[r²SCAN on r²SCAN+rVV10 geometries] Ti(0001) (clean surface), C atom (in C2H5O; bonded to 2 H, O and C) of reacted EtOH (split into C2H5O (on Ti) and H (on Ti)), coverage 0.84 per nm² (remark: other products may be lower): C Bader charge (ground state) = 0.40 e, final-state Bader charge of C, including the core-hole charge = -0.65 e, screening electrons gained by the adsorbate with the core hole (Bader count, which overstates charge transfer) = 0.44